With DFT-r2SCAN, we obtain for Lu2O2(CO3) (space group Cmcm) a rigidity modulus of 59 GPa and an E-modulus of 156 GPa.
With r2SCAN+rVV10, we obtain for KTaTe2 (space group P63/mmc) a rigidity modulus of 34 GPa and an E-modulus of 84 GPa.
With r2SCAN+rVV10, we obtain for AgCuAl2S4 (space group I-4) a rigidity modulus of 27 GPa and an E-modulus of 74 GPa.
Calculations on intermetallic Ta3Co2Ga2 (space group I4/mmm) with DFT-r2SCAN yield a rigidity modulus of 48 GPa and an E-modulus of 131 GPa.
With r2SCAN+U, we obtain for Mn7CrSi16O40 (space group P1) a rigidity modulus of 81 GPa and an E-modulus of 203 GPa.
Calculations on Zn2Ti3O8 (zinc titanium oxide) (space group P63mc) with DFT-r2SCAN yield a rigidity modulus of 56 GPa and an E-modulus of 152 GPa.
With DFT-PBEsol, we obtain for Al2S3 (aluminum sulfide) (space group Pbcn) a rigidity modulus of 57 GPa and an E-modulus of 144 GPa.
With DFT-r2SCAN, we obtain for intermetallic Ir2Be2Zn (space group I4/mmm) a rigidity modulus of 113 GPa and an E-modulus of 289 GPa.
Calculations on Hf5Si3B (space group P63/mcm) with DFT-r2SCAN yield a rigidity modulus of 111 GPa and an E-modulus of 270 GPa.
Calculations on Rb2Ir3Pt7Si5 (rubidium iridium platinum silicide) (space group C2) with DFT-PBEsol yield a rigidity modulus of 29 GPa and an E-modulus of 83 GPa.
Calculations on KAl7Si2F30 (space group R-3m) with DFT-r2SCAN yield a rigidity modulus of 30 GPa and an E-modulus of 68 GPa.
With DFT-r2SCAN, we obtain for ordered Ba0.5Ca1.5La3Sc2Mg3Ge5H3 (space group P4mm) a rigidity modulus of 40 GPa and an E-modulus of 97 GPa.